{"formula": "monoclinic ZrO2", "sg": "P21/c", "case": "Ti on Zr's site next to interstitial F, charge -2, spin 1/2, about C1 symmetry, nucleus: Zr with 7 O at 2.08 to 2.25 Å, 3.39 Å from the atom with the most spin", "xc": "HSE06", "remark": "hardly checked against measurements for such a metal; the isotropic part is numerically unsure by about 3 MHz; the isotropic part lacks core polarization", "⁹¹Zr isotropic hyperfine coupling constant [MHz]": -4.08}